Simulation summary

compound  symmetry  case  method  average DOS within approximately ±0.2 eV of the Fermi level [states/eV per atom]
tetragonal V₅MoMn₄(101)  P4/mmm  8.5 Å film  GGA-PBEsol  0.908